DFT results

* La1 Mg2 P3 Zn1 (space group No. 194), point defect As_P (3-fold site), 1 out of 18: GGA-PBEsol substitution energy 0.14 eV
* Hf1 Pt1 Se3 Te1 (space group No. 8), sheet, number of layers: 1: HSE06+D3(BJ) computed Eg 0.36 eV
* Co1 Ir1 Ru2 (space group No. 187), point defect Pt_Co, 25% Pt doping: PBEsol+DMFT largest screened d-shell local moment in the paramagnetic phase 0.509 μ_B, maximum equal-time d-shell moment 1.590 μ_B
* Mg2IrAl3 (space group P63/mmc): r2SCAN+D3(BJ)-ATM ΔHf -0.48 eV per atom